crystal, symmetry, theory, result
GaZn₃Mg₃, "C2/m, no. 12", DFT-r2SCAN, plasma frequency 5.95 eV; root-mean-square Fermi velocity 8.83 ×10⁵ m/s; ρ0λ product 13.9 ×10⁻¹⁶ Ω m²; lowest Drude plasma frequency 4.64 eV; maximum plasma frequency 7.31 eV; best-axis ρλ 10.4 ×10⁻¹⁶ Ω m²
IrCs₂F₆, "P3̄m1, no. 164", DFT-r2SCAN, average Cs Bader charge 0.94 e; average Ir Bader charge 2.14 e; average F Bader charge -0.67 e
Ag₃Y₂, "Fdd2, no. 43", DFT-r2SCAN, E_f -0.2 eV/atom
TiFeB3, Cmcm, DFT-r2SCAN, Ti 3d partial density of states at the Fermi level per eV per Ti atom 0.43; Fe 3d partial density of states at the Fermi level per eV per Fe atom 0.66; B 2p partial density of states at the Fermi level per eV per B atom 0.064